DFT results

According to PBEsol ΔSCF on r2SCAN+rVV10 geometries, a surface Al atom (bonded to 5 O; 2.4 Å below the adsorbate-free surface's top heavy atom) beside intact adsorbed ZrCl4 on bare amorphous Al2O3 (coverage 0.90 per nm²) (remark: its lab check passed, but had no case like this; one small patch, and a learned potential made the glass; its calibration, in a metal, may not carry over; at best metastable, as a reacted form is lower) has a binding energy Eb of the aluminum 2p3/2 level with respect to the vacuum level of the surface without adsorbates (calibrated to one measured line) of 80.03 eV.